DFT results

Q: What does PBEsol give for CuGa4Al (I4/mcm)?
A: The N(E) within ~0.4 eV of E_F is 0.321 states/eV per atom.

Q: What does r2SCAN+SOC give for the (010) surface of TlCdSb (thallium cadmium antimonide) (Pnma) (film thickness 9.9 Å)?
A: The E_vac − E_CBM is 3.82 eV.

Task: estimate the PBEsol result for the (110) surface of Ni2AuCu intermetallic (P4mm) (film thickness 5.7 Å).
Answer: work function Φ 5.13 eV

Q: What does PBEsol give for Sc2BiO (P4/nmm)?
A: The N(E) within ~0.4 eV of E_F is 0.445 states/eV per atom.

Q: What does HSE03 give for a neutral F vacancy defect (VF) in KNaTiF6 (potassium sodium titanium fluoride) (P312) (supercell of 27 atoms)?
A: The computed widest DOS gap near the Fermi level E_F is 5.374 eV, the computed HOMO-LUMO energy gap ΔE_HL is 0.541 eV, the M_tot per cell is 1 Bohr magnetons and the maximum local spin moment is 0.744 Bohr magnetons.

Q: What does r2SCAN give for the (11-20) surface of MgSc4PdCu2 intermetallic (R-3m) (film thickness 9.3 Å)?
A: The work function Φ is 3.66 eV.

Q: What does rev-vdW-DF2 give for ordered Hf0.25Zr0.75C (R-3m)?
A: The N(E) within ~0.4 eV of E_F is 0.158 states/eV per atom.

Task: estimate the r2SCAN+D3(BJ)-ATM result for the (110) surface of BaGeAs2 (I-42d) (13.2 Å film).
Answer: E_vac − E_VBM 3.97 eV

Task: estimate the r2SCAN result for the (10-11) surface of Y2Hf2Ir3 intermetallic (R-3m) (film thickness 11.7 Å).
Answer: N(E) within ~0.2 eV of E_F 0.565 states/eV per atom

Q: What does PBEsol give for Ge substituting for Al (next to 6 Al, 4 Co, 3 Ir and 1 Ni) in IrCo2NiAl4 (R-3m) (1 in 16)?
A: The substitutional energy is 1.11 eV.

Q: What does HSE12s give for the (010) surface of ordered AlP0.8Sb0.2 (Cm) (film thickness 5.9 Å) (remark: doubtful: it includes the strain energy of another functional's geometry)?
A: The surface energy is 0.94 J/m².

Q: What does r2SCAN+SOC give for neutral N at an interstitial site (N_i) in YNi4In intermetallic (F-43m) (supercell of 24 atoms)?
A: The N(E) within ~0.4 eV of E_F is 0.730 states/eV per atom.

Q: What does PET-MAD-S 1.6 (machine-learned potential) give for Mo3 Pt1 Se4 Te4 (R3m)?
A: The atomic volume is 23.4 Å^3/atom.

Task: estimate the HISS+SOC result for a 2D sheet of Pt4 S3 Se3 Te2 (Cm) (2-layer-thick film) (remark: doubtful: this k-mesh is coarse for a metal).
Answer: E_vac − E_CBM 5.28 eV

Q: What does HSE12s give for the (11-20) surface of CsReCl6 (R-3) (14.0 Å film)?
A: The maximum local spin moment is 1.437 Bohr magnetons.

Task: estimate the r2SCAN+D3(BJ) result for CaYPd4Al2 intermetallic (P-6m2).
Answer: formation energy per atom -0.87 eV atom⁻¹

Task: estimate the r2SCAN+SOC result for the (11-20) surface of Al4 As4 In1 Sb1 (R3m) (film thickness 8.3 Å) (remark: doubtful: it includes the strain energy of another functional's geometry).
Answer: surface energy 0.68 J/m²

Task: estimate the PBEsol result for Sc4NiPt3Pd4Zn2Cd2 (Fmm2).
Answer: formation energy per atom -0.77 eV atom⁻¹

Q: What does HSE06 give for MgTaVO6 (magnesium tantalum vanadium oxide) (Cm) (remark: doubtful: it includes the strain energy of another functional's geometry)?
A: The formation energy referenced to the C2/m phases of MgV2O6 and MgTa2O6 is 28.15 meV per atom.

Q: What does HSE06 give for the (0001) surface of Pt6Ga8Ge (platinum gallium germanide) (R-3) (film thickness 10.5 Å)?
A: The work function Φ is 4.14 eV.

Task: estimate the PBEsol result for Pd2Ni2AgIn5 intermetallic (P3m1).
Answer: N(E) within ~0.4 eV of E_F 0.429 states/eV per atom

Q: What does MACE-MPA-0 (machine-learned potential) give for Sc6Pt4AlGa intermetallic (C2/m)?
A: The K_0 is 110 GPa.

Q: What does HSE06 give for Nb substituting for Ta (site 1 of 3) in Ta2S3 (P6322) (1 in 24)?
A: The N(E) within ~0.4 eV of E_F is 0.400 states/eV per atom.

Task: estimate the PBEsol+SOC result for Li substituting for Zn in ZnGeH6 (R-3) (1 in 4).
Answer: N(E) within ~0.4 eV of E_F 0.117 states/eV per atom